UNi4Zn (F-43m) was studied in DFT-r2SCAN, where its Zn 3d electron count per atom (filled states) equals 9.9 and its band center ε_3d − E$_F$ of occupied Zn states equals -7.53 eV. tetragonal intermetallic Mg$_5$Cu$_3$ (P4/mmm) was studied in DFT-r2SCAN, where its Cu 3d electron count per atom (filled states) equals 9.9 and its band center ε_3d − E$_F$ of occupied Cu states equals -3.26 eV. hexagonal intermetallic Mg$_4$IrPtSn$_2$ (P$\bar{6}$m2) was studied in DFT-r2SCAN, where its Ir 5d electron count per atom (filled states) equals 8.5, its band center ε_5d − E$_F$ of occupied Ir states equals -2.67 eV, its Pt 5d electron count per atom (filled states) equals 9.3, its band center ε_5d − E$_F$ of occupied Pt states equals -3.95 eV, its Sn 5s electron count per atom (filled states) equals 1.6 and its band center ε_5s − E$_F$ of occupied Sn states equals -8.16 eV. cubic intermetallic Au$_4$Sn$_3$ (I$\bar{4}$3d) was studied in DFT-r2SCAN, where its Au 5d electron count per atom (filled states) equals 9.7, its band center ε_5d − E$_F$ of occupied Au states equals -4.84 eV, its Sn 5s electron count per atom (filled states) equals 1.7, its band center ε_5s − E$_F$ of occupied Sn states equals -7.08 eV, its Sn 5p electron count per atom (filled states) equals 2.6 and its band center ε_5p − E$_F$ of occupied Sn states equals -3.88 eV. Within r²SCAN+rVV10, monoclinic C$_{16}$H$_{17}$NO$_4$ (P2$_1$) is found to have a C 2p electron count per atom (filled states) of 2.8, a centroid of the occupied C 2p PDOS (E$_{VBM}$ = 0) of -4.56 eV, a H 1s electron count per atom (filled states) of 0.7, a centroid of the occupied H 1s PDOS (E$_{VBM}$ = 0) of -5.22 eV, an O 2p electron count per atom (filled states) of 4.6 and a centroid of the occupied O 2p PDOS (E$_{VBM}$ = 0) of -3.47 eV. Within DFT-r2SCAN, cubic PdCu$_4$Sb (palladium copper antimonide) (F$\bar{4}$3m) is found to have a Sb 5p electron count per atom (filled states) of 3.6 and a band center ε_5p − E$_F$ of occupied Sb states of -4.38 eV. orthorhombic Sc$_5$Zr$_5$Sb$_6$ (scandium zirconium antimonide) (Amm2) was studied in DFT-r2SCAN, where its Sc 3d electron count per atom (filled states) equals 1.9, its band center ε_3d − E$_F$ of occupied Sc states equals -1.66 eV, its Zr 4d electron count per atom (filled states) equals 3.3, its band center ε_4d − E$_F$ of occupied Zr states equals -1.96 eV, its Sb 5s electron count per atom (filled states) equals 1.5 and its band center ε_5s − E$_F$ of occupied Sb states equals -10.29 eV. Within DFT-r2SCAN, hexagonal Y(ClO$_4$)$_3$ (P6$_3$/m) is found to have an Y 4d electron count per atom (filled states) of 1.1, a centroid of the occupied Y 4d PDOS (E$_{VBM}$ = 0) of -5.25 eV, a Cl 3p electron count per atom (filled states) of 1.4, a centroid of the occupied Cl 3p PDOS (E$_{VBM}$ = 0) of -7.32 eV, an O 2p electron count per atom (filled states) of 4.7 and a centroid of the occupied O 2p PDOS (E$_{VBM}$ = 0) of -2.70 eV. monoclinic Na$_2$Li$_2$PbO$_4$ (sodium lithium lead oxide) (C2/m) was studied in DFT-r2SCAN, where its Pb 6s electron count per atom (filled states) equals 1.0, its centroid of the occupied Pb 6s PDOS (E$_{VBM}$ = 0) equals -6.38 eV, its Pb 6p electron count per atom (filled states) equals 1.0, its centroid of the occupied Pb 6p PDOS (E$_{VBM}$ = 0) equals -2.78 eV, its O 2p electron count per atom (filled states) equals 5.2 and its centroid of the occupied O 2p PDOS (E$_{VBM}$ = 0) equals -1.20 eV. Within DFT-r2SCAN, cubic BaLa$_2$O$_4$ (barium lanthanum oxide) (Fd$\bar{3}$m) is found to have an O 2p electron count per atom (filled states) of 4.9 and a centroid of the occupied O 2p PDOS (E$_{VBM}$ = 0) of -0.95 eV. rhombohedral CaMg$_3$Br$_8$ (calcium magnesium bromide) (R$\bar{3}$m) was studied in r²SCAN+rVV10, where its Br 4p electron count per atom (filled states) equals 5.7 and its centroid of the occupied Br 4p PDOS (E$_{VBM}$ = 0) equals -1.45 eV. Within r²SCAN+U, conichalcite (calcium copper arsenate hydroxide) is found to have an As 4p electron count per atom (filled states) of 1.2, a centroid of the occupied As 4p PDOS (E$_{VBM}$ = 0) of -4.93 eV, an O 2p electron count per atom (filled states) of 5.1 and a centroid of the occupied O 2p PDOS (E$_{VBM}$ = 0) of -2.90 eV. orthorhombic intermetallic LaPd$_4$Cu (Cmmm) was studied in DFT-r2SCAN, where its La 5d electron count per atom (filled states) equals 1.9, its band center ε_5d − E$_F$ of occupied La states equals -2.85 eV, its La 4f electron count per atom (filled states) equals 0.2, its band center ε_4f − E$_F$ of occupied La states equals -2.18 eV, its Pd 4d electron count per atom (filled states) equals 9.4 and its band center ε_4d − E$_F$ of occupied Pd states equals -2.67 eV. La12AgIn3 (P4/mmm) was studied in DFT-r2SCAN, where its La 5d electron count per atom (filled states) equals 2.3, its band center ε_5d − E$_F$ of occupied La states equals -0.99 eV, its La 4f electron count per atom (filled states) equals 0.1, its band center ε_4f − E$_F$ of occupied La states equals -0.73 eV, its Ag 4d electron count per atom (filled states) equals 9.7 and its band center ε_4d − E$_F$ of occupied Ag states equals -4.49 eV. Within DFT-r2SCAN, tetragonal La$_2$Cu$_3$GaGe$_4$ (lanthanum copper gallium germanide) (P$\bar{4}$m2) is found to have a La 5d electron count per atom (filled states) of 2.2, a band center ε_5d − E$_F$ of occupied La states of -3.10 eV, a La 4f electron count per atom (filled states) of 0.2, a band center ε_4f − E$_F$ of occupied La states of -1.94 eV, a Cu 3d electron count per atom (filled states) of 9.7 and a band center ε_3d − E$_F$ of occupied Cu states of -3.68 eV. Within r²SCAN+rVV10, monoclinic C$_{12}$H$_{15}$N$_3$S$_2$ (Cc) is found to have a S 3p electron count per atom (filled states) of 3.8 and a centroid of the occupied S 3p PDOS (E$_{VBM}$ = 0) of -3.83 eV. cubic intermetallic Co$_2$ZnSn (Fm$\bar{3}$m) was studied in DFT-r2SCAN, where its Co 3d electron count per atom (filled states) equals 8.1, its band center ε_3d − E$_F$ of occupied Co states equals -1.65 eV, its Zn 3d electron count per atom (filled states) equals 10, its band center ε_3d − E$_F$ of occupied Zn states equals -7.51 eV, its Sn 5s electron count per atom (filled states) equals 1.4 and its band center ε_5s − E$_F$ of occupied Sn states equals -8.75 eV. rhombohedral K$_3$Tl$_3$CaI$_8$ (potassium thallium calcium iodide) (R$\bar{3}$m) was studied in r²SCAN+rVV10, where its K 3p electron count per atom (filled states) equals 6.0, its centroid of the occupied K 3p PDOS (E$_{VBM}$ = 0) equals -12.93 eV, its Tl 6s electron count per atom (filled states) equals 2.0, its centroid of the occupied Tl 6s PDOS (E$_{VBM}$ = 0) equals -3.79 eV, its Tl 6p electron count per atom (filled states) equals 0.9 and its I 5p electron count per atom (filled states) equals 5.5. Within DFT-r2SCAN, hexagonal intermetallic SrPd$_6$Ga$_4$ (P$\bar{6}$m2) is found to have a Pd 4d electron count per atom (filled states) of 9.3, a band center ε_4d − E$_F$ of occupied Pd states of -3.32 eV, a Ga 4s electron count per atom (filled states) of 1.2, a band center ε_4s − E$_F$ of occupied Ga states of -6.72 eV, a Ga 4p electron count per atom (filled states) of 2.1 and a band center ε_4p − E$_F$ of occupied Ga states of -3.48 eV. triclinic intermetallic Ba$_2$Sr$_8$Ni (P$\bar{1}$) was studied in DFT-r2SCAN, where its Ba 5p electron count per atom (filled states) equals 6.0, its band center ε_5p − E$_F$ of occupied Ba states equals -14.75 eV, its Ni 3d electron count per atom (filled states) equals 9.2 and its band center ε_3d − E$_F$ of occupied Ni states equals -1.50 eV. tetragonal titanium beryllide (TiBe$_{12}$) (I4/mmm) was studied in DFT-r2SCAN, where its Ti 3d electron count per atom (filled states) equals 2.8 and its band center ε_3d − E$_F$ of occupied Ti states equals -1.78 eV. Within r²SCAN+rVV10, trigonal Nb$_3$SeI$_4$Cl$_3$ (P3m1) is found to have a Nb 4d electron count per atom (filled states) of 4.1, a centroid of the occupied Nb 4d PDOS (E$_{VBM}$ = 0) of -2.38 eV, a Se 4p electron count per atom (filled states) of 4.2, a centroid of the occupied Se 4p PDOS (E$_{VBM}$ = 0) of -2.77 eV, an I 5p electron count per atom (filled states) of 5.2 and a centroid of the occupied I 5p PDOS (E$_{VBM}$ = 0) of -2.53 eV. HfIrAl (Cmcm) was studied in DFT-r2SCAN, where its Hf 5d electron count per atom (filled states) equals 2.9, its band center ε_5d − E$_F$ of occupied Hf states equals -2.92 eV, its Ir 5d electron count per atom (filled states) equals 8.0, its band center ε_5d − E$_F$ of occupied Ir states equals -3.47 eV, its Al 3p electron count per atom (filled states) equals 2.4 and its band center ε_3p − E$_F$ of occupied Al states equals -3.95 eV. Sc2PdSi3 (P6/mmm) was studied in DFT-r2SCAN, where its Sc 3d electron count per atom (filled states) equals 1.9, its band center ε_3d − E$_F$ of occupied Sc states equals -2.34 eV, its Pd 4d electron count per atom (filled states) equals 9.3, its band center ε_4d − E$_F$ of occupied Pd states equals -4.39 eV, its Si 3p electron count per atom (filled states) equals 3.1 and its band center ε_3p − E$_F$ of occupied Si states equals -4.03 eV. monoclinic Rb$_2$Cd$_2$PdCl$_8$ (rubidium cadmium palladium chloride) (C2/m) was studied in r²SCAN+rVV10, where its Cl 3p electron count per atom (filled states) equals 5.6 and its centroid of the occupied Cl 3p PDOS (E$_{VBM}$ = 0) equals -2.19 eV. CaCuScTe3 (Cmcm) was studied in r²SCAN+rVV10, where its Cu 3d electron count per atom (filled states) equals 9.8, its centroid of the occupied Cu 3d PDOS (E$_{VBM}$ = 0) equals -2.69 eV, its Sc 3d electron count per atom (filled states) equals 1.7, its centroid of the occupied Sc 3d PDOS (E$_{VBM}$ = 0) equals -2.76 eV, its Te 5s electron count per atom (filled states) equals 1.8 and its centroid of the occupied Te 5s PDOS (E$_{VBM}$ = 0) equals -11.49 eV. Within DFT-r2SCAN, CaLaCuSeS2 (Cmcm) is found to have a La 5d electron count per atom (filled states) of 1.9, a La 4f electron count per atom (filled states) of 0.2, a centroid of the occupied La 4f PDOS (E$_{VBM}$ = 0) of -1.51 eV, a Cu 3d electron count per atom (filled states) of 9.7, a centroid of the occupied Cu 3d PDOS (E$_{VBM}$ = 0) of -1.74 eV and a Se 4p electron count per atom (filled states) of 5.0. Within r²SCAN+rVV10, triclinic C$_{16}$H$_{16}$BrNO$_2$ (P$\bar{1}$) is found to have a C 2p electron count per atom (filled states) of 2.7, a centroid of the occupied C 2p PDOS (E$_{VBM}$ = 0) of -5.50 eV, a H 1s electron count per atom (filled states) of 0.7, a centroid of the occupied H 1s PDOS (E$_{VBM}$ = 0) of -5.83 eV, an O 2p electron count per atom (filled states) of 4.2 and a centroid of the occupied O 2p PDOS (E$_{VBM}$ = 0) of -5.47 eV. triclinic C$_{30}$H$_{48}$O (P1) was studied in r²SCAN+rVV10, where its C 2p electron count per atom (filled states) equals 3.0, its centroid of the occupied C 2p PDOS (E$_{VBM}$ = 0) equals -4.27 eV, its H 1s electron count per atom (filled states) equals 0.7, its centroid of the occupied H 1s PDOS (E$_{VBM}$ = 0) equals -4.62 eV, its O 2p electron count per atom (filled states) equals 4.6 and its centroid of the occupied O 2p PDOS (E$_{VBM}$ = 0) equals -3.45 eV. Within DFT-r2SCAN, In2Ga4Sn3 (C2/m) is found to have a Ga 4p electron count per atom (filled states) of 2.0, a band center ε_4p − E$_F$ of occupied Ga states of -3.83 eV, a Sn 5s electron count per atom (filled states) of 1.5, a band center ε_5s − E$_F$ of occupied Sn states of -6.68 eV, a Sn 5p electron count per atom (filled states) of 2.3 and a band center ε_5p − E$_F$ of occupied Sn states of -3.06 eV. orthorhombic Y(CO$_3$)(OH) was studied in DFT-r2SCAN, where its Y 4d electron count per atom (filled states) equals 1.1, its centroid of the occupied Y 4d PDOS (E$_{VBM}$ = 0) equals -3.12 eV, its H 1s electron count per atom (filled states) equals 0.3, its centroid of the occupied H 1s PDOS (E$_{VBM}$ = 0) equals -4.67 eV, its C 2p electron count per atom (filled states) equals 1.4 and its centroid of the occupied C 2p PDOS (E$_{VBM}$ = 0) equals -6.01 eV. Within DFT-r2SCAN, orthorhombic intermetallic PdCu$_5$Au$_6$ (Immm) is found to have a Pd 4d electron count per atom (filled states) of 9.5, a band center ε_4d − E$_F$ of occupied Pd states of -2.45 eV, a Cu 3d electron count per atom (filled states) of 9.8, a band center ε_3d − E$_F$ of occupied Cu states of -2.44 eV, an Au 5d electron count per atom (filled states) of 9.7 and a band center ε_5d − E$_F$ of occupied Au states of -4.73 eV.